Q: What does PET-MAD (a learned potential) give for a Σ5 twist (100) grain boundary in Cu with C in hole 1 and C in hole 2 and S for its roomy atom?
A: The mean segregation energy ΔE_seg per point defect is -0.519 eV, the boundary energy γ is 0.0390 J/m2 and the excess volume is 0.972 Å.

Task: estimate the PET-MAD (a learned potential) result for a Σ11(332) grain boundary in iridium with silicon occupying interstitial position 1.
Answer: mean segregation energy ΔE_seg per point defect -0.929 eV and excess volume 0.497 Å

Task: estimate the r2SCAN (relaxing) result for a Σ11(332) grain boundary in Mo with O in hole 2 and O in hole 3 and O for its roomy atom.
Answer: mean segregation energy ΔE_seg per point defect -2.00 eV, excess volume 1.24 Å and RA 1.483 fΩ m²

Q: What does r2SCAN (relaxing) give for a Σ27(115) grain boundary in Rh with F in hole 1 and Cl for its roomy atom?
A: The mean segregation energy ΔE_seg per point defect is -2.45 eV, the boundary energy γ is -2.74 J/m2, the excess volume is 1.66 Å and the RA is 0.6482 fΩ m².